formula & symmetry & system & theory & remark & total magnetic moment per atom [μ_B/atom] \\
\hline
VPt$_4$S$_3$Se$_7$ & Cm, #8 & - & HSE06+D3(BJ) & - & 0.12 \\
(11$\bar{2}$0) YFeGe$_2$ surface & R$\bar{3}$m, #166 & 4.0 Å film & HSE06 hybrid DFT & not the ground state & 0.69 \\
(0001) Mn$_3$N$_2$ surface & R$\bar{3}$c, #167 & 9.1 Å film & PBEsol+SOC & - & 1.12 \\
Ti6WO12 & R-3 & (10-11) surface, 11.3 Å film & GGA-PBEsol & - & 0.09 \\